Simulation summary

compound; space group; theory; electronic DOS in a window of about ±0.2 eV centered on the Fermi energy [states/eV per atom]
W4Mo4Cr; Fmmm; vdW-DF-C09; 0.609